## Al$_6$Ni$_4$HfBa (P6/mmm), +2.4% biaxial strain in the (0001) plane, other dimensions held
PBEsol results
average nearest-neighbor distance: 2.596 angstrom
shortest center-to-vertex distance in the Al coordination polyhedron: 2.471 angstrom
longest center-to-vertex distance in the Al coordination polyhedron: 2.699 angstrom